Computed values

In$_2$Au$_2$Ag (P-3m1) was studied in DFT-HSE06, where its DOS near E$_F$ (about ±0.2 eV) equals 0.217 states/eV per atom.